With HSE06, we obtain for K4Cd4As2BiSb (space group I4mm, #107) ((110) plane strained biaxially by -3.6%) a strain along the (110) plane normal of 1.787 %. With r2SCAN, we obtain for Mo2FeB2 (space group P4/mbm, #127) ((110) plane strained biaxially by +2.4%) a strain along the (110) plane normal of -1.468 %. With r2SCAN, we obtain for ScZrBi (space group I4/mmm, #139) ((110) plane strained biaxially by -1.5%) a strain along the (110) plane normal of 1.074 %. Calculations on K3NiO2 (space group P42/mnm, #136) ((110) plane strained biaxially by -1%) with PBEsol yield a strain along the (110) plane normal of 0.470 %.